Calculated properties

* rhombohedral BN, carriers: holes: a model fitted to full electron-phonon transport (PBEsol, on bands fitted to HSE06's) (remark: not converged) peak directionally averaged thermoelectric power factor for holes, predicted by a model fit to full matrix elements 170 μW/(cm K²)
* rhombohedral TlTmS$_2$ [R-3m]: a model fitted to full electron-phonon transport (PBEsol, on bands fitted to HSE06's) peak directionally averaged thermoelectric power factor for holes, predicted by a model fit to full matrix elements 2.9 μW/(cm K²)
* trigonal CoAu$_2$AlO$_4$ [P-3m1], carriers: holes: a model fitted to full electron-phonon transport (PBEsol, on bands fitted to HSE06's, with spin-orbit coupling) peak directionally averaged thermoelectric power factor for holes, predicted by a model fit to full matrix elements 89 μW/(cm K²)
* chalcopyrite CuAlTe$_2$, carriers: holes: a model fitted to full electron-phonon transport (PBEsol, on bands fitted to HSE06's, with spin-orbit coupling) peak directionally averaged thermoelectric power factor for holes, predicted by a model fit to full matrix elements 20 μW/(cm K²)
* trigonal SiP [P-3m1], carriers: holes: a model fitted to full electron-phonon transport (PBEsol, on bands fitted to HSE06's) peak directionally averaged thermoelectric power factor for holes, predicted by a model fit to full matrix elements 12 μW/(cm K²)
* cubic TiOS [P2$_1$3], carriers: holes: a model fitted to full electron-phonon transport (PBEsol, on bands fitted to HSE06's, with spin-orbit coupling) peak directionally averaged thermoelectric power factor for holes, predicted by a model fit to full matrix elements 13 μW/(cm K²)
* rhombohedral BC$_2$N [R3m], carriers: holes: a model fitted to full electron-phonon transport (PBEsol, on bands fitted to HSE06's, with spin-orbit coupling) peak directionally averaged thermoelectric power factor for holes, predicted by a model fit to full matrix elements 170 μW/(cm K²)
* tetragonal Hg$_2$GeSe$_4$ [I-42m], carriers: holes: a model fitted to full electron-phonon transport (PBEsol, on bands fitted to HSE06's, with spin-orbit coupling) peak directionally averaged thermoelectric power factor for holes, predicted by a model fit to full matrix elements 4.5 μW/(cm K²)
* TmAgTe2 [P-421m], carriers: holes: a model fitted to full electron-phonon transport (PBEsol, on bands fitted to HSE06's) peak directionally averaged thermoelectric power factor for holes, predicted by a model fit to full matrix elements 6.4 μW/(cm K²)
* WTeSe [P63mc], carriers: holes: a model fitted to full electron-phonon transport (PBEsol, on bands fitted to HSE06's, with spin-orbit coupling) peak directionally averaged thermoelectric power factor for holes, predicted by a model fit to full matrix elements 29 μW/(cm K²)
* trigonal TmTh$_2$Pt$_2$AgSn$_3$ [P3m1], carriers: holes: a model fitted to full electron-phonon transport (PBEsol, on bands fitted to HSE06's) peak directionally averaged thermoelectric power factor for holes, predicted by a model fit to full matrix elements 36 μW/(cm K²)